Calculated properties

Compound	Symmetry	Functional	Shear elastic modulus [GPa]	Modulus of elasticity in tension [GPa]
CaBi₁₆Ni₇O₄₈	C2/m	r2SCAN+U	64	168
TiNb₃O₆	R3̄	r2SCAN	79	205
Ho₂ZnSb₄	P4̄m2	r2SCAN+rVV10	34	88
ZnGeO3	C2/c	r2SCAN	49	127